| Crystal | Symmetry | Case | Method | Work function [eV] |
|---|---|---|---|---|
| NbFeNi2 | #139 | (100) slab, 3.6 Å thin film | r2SCAN | 4.24 |